First-principles data

Calculations on sodium hydroxide (NaOH) [Pbcm] (+1.5% biaxial (010) strain at constant perpendicular cell length) with mBJ (remark: doubtful) yield a hole eff. mass (directional harmonic avg.) of 2.422 m_0.

Calculations on orthorhombic tridymite (silica) [C222₁] with PBE (remark: doubtful) yield a hole eff. mass (directional harmonic avg.) of 2.341 m_0.

With PBE+D3(BJ), we obtain for ordered AgCl₀.₂₅I₀.₇₅ [P3m1] (under uniaxial strain of +1% in the [11-20] direction) a hole eff. mass (directional harmonic avg.) of 0.649 m_0, a strain energy of 0.116 meV per atom and a tension-positive uniaxial stress of 0.147 GPa.

Calculations on Cu₂ZnHfS₄ [I-4] (under uniaxial strain of +1% in the [110] direction) with PBE (remark: doubtful) yield a hole eff. mass (directional harmonic avg.) of 0.802 m_0.